Calculated properties

Formula & Space group & System & observed & Theory & Remark & Result \\
\hline
MgIn2S4 & I-42m & - & - & AM05 & - & mean high-frequency relative permittivity 5.301; static refractive index n(0) averaged over directions 2.303; birefringence (ne − no) -0.097 \\
As1 Cl1 I2 Mg2 Zn1 & Pm & - & - & DFT (r2SCAN) & - & mean high-frequency relative permittivity 4.134; static refractive index n(0) averaged over directions 2.033 \\
magnesium orthogermanate (Mg2GeO4) & Cmc21 & with the lattice vectors of Mg2SiO4 & unstrained Mg2GeO4 (spinel, Fd-3m): refractive index 1.768 (at 589 nm) & r2SCAN+D3(BJ) & - & mean high-frequency relative permittivity 3.311; static refractive index n(0) averaged over directions 1.820 \\
Cd2 Ga1 Na1 Se4 & I-42m & - & - & r2SCAN+D3(BJ) & - & mean high-frequency relative permittivity 5.675; static refractive index n(0) averaged over directions 2.382 \\
Mg4 O7 Te1 & R3 & - & - & DFT (PBEsol) & - & mean high-frequency relative permittivity 4.354; static refractive index n(0) averaged over directions 2.087; birefringence (ne − no) -0.003 \\
ZnHfO3 & R3c & +1.5% uniaxial strain along [1-100] & - & DFT-LDA & - & mean high-frequency relative permittivity 4.740; static refractive index n(0) averaged over directions 2.177 \\
Li2 Sc1 Se4 Y1 & P2/m & - & - & DFT (PBEsol) & doubtful & mean high-frequency relative permittivity 7.808; static refractive index n(0) averaged over directions 2.794 \\
Br3 Cl1 Na2 Pd1 & Amm2 & - & - & DFT (PBEsol) & doubtful & mean high-frequency relative permittivity 3.582; static refractive index n(0) averaged over directions 1.893 \\
Ca1 Se1 Te4 Zn4 & Imm2 & - & - & DFT (PBEsol) & doubtful & mean high-frequency relative permittivity 7.842; static refractive index n(0) averaged over directions 2.800 \\
As1 Cl3 F2 Fr2 O1 & Cm & - & - & r2SCAN+D3(BJ) & - & mean high-frequency relative permittivity 2.570; static refractive index n(0) averaged over directions 1.603 \\
K2 Se4 Tl1 V1 & I-42m & under 1 GPa & - & DFT (PBEsol) & doubtful & mean high-frequency relative permittivity 7.302; static refractive index n(0) averaged over directions 2.702 \\
In1 Li1 Mg2 Se4 & Cm & - & - & DFT (PBEsol) & doubtful & mean high-frequency relative permittivity 5.521; static refractive index n(0) averaged over directions 2.350 \\
K2CaCdSb2 & P-4m2 & - & - & AM05 & doubtful & mean high-frequency relative permittivity 8.845; static refractive index n(0) averaged over directions 2.974 \\
Ga1 Ge1 Li1 S3 Se1 & P1 & - & - & r2SCAN+D3(BJ)-ATM & - & mean high-frequency relative permittivity 5.081; static refractive index n(0) averaged over directions 2.254 \\
Ba1 F1 Sb1 Sr1 & P4/nmm & - & - & r2SCAN+D4 & doubtful & mean high-frequency relative permittivity 5.925; static refractive index n(0) averaged over directions 2.434 \\
As1 I1 Zn2 & I-42d & - & - & DFT (PBEsol) & doubtful & mean high-frequency relative permittivity 8.231; static refractive index n(0) averaged over directions 2.869 \\